Calculations on the (100) surface of ZrSbSe [Immm] (9.4 Å thick film) with TASK yield an electronic density of states near the Fermi level (within about 0.2 eV) of 0.132 states/eV per atom.
With r²SCAN+SOC, we obtain for a Cd-for-Zn substitution (Cd_{Zn}) in SrAu2Zn2 [I4/mmm] (doped with 10% cadmium) an electronic density of states near the Fermi level (within about 0.4 eV) of 0.388 states/eV per atom.
With optB88-vdW, we obtain for the (100) surface of FePd6Zn5 [C2/m] (19.6 Å thick film) a work function of 4.60 eV.
With r²SCAN+rVV10, we obtain for the (11-20) surface of CuCoS2 [R-3m] (11.6 Å film) a CBM depth below vacuum of 5.29 eV.